DFT (PBEsol) run on tetragonal Al2 Ir1 (P4/mmm) finished: electronic density of states near the Fermi level (within about 0.2 eV) = 0.326 states/eV per atom, mean magnitude of the group velocity on the Fermi surface = 8.420 10⁵ m/s
DFT (r2SCAN) run on rhombohedral C3 Si3 Sn2 Zr2 (R3m) finished: electronic density of states near the Fermi level (within about 0.2 eV) = 0.444 states/eV per atom